[LDA] (001) rs-MgO/rs-CaO SL, 1/1 cation-layer stacking, stress-free (remark: not checked against measurements): energy relative to 0.5 rock-salt MgO + 0.5 rock-salt CaO = 314.5 meV per formula unit
[r²SCAN+rVV10] rock-salt MgO supercell with 8 of its 16 Mg atoms replaced by Ca, one quasi-random structure, cell and atomic positions fully optimized (remark: not checked against measurements): energy relative to 0.5 rock-salt MgO + 0.5 rock-salt CaO = 239.5 meV per formula unit